Computed values

crystal, symmetry, theory, total magnetic moment per atom [μB per atom]
Na2ScRhSi4O12, P2/c, r²SCAN, 0.00
Zr10N12Te3, P-3m1, r²SCAN, 0.00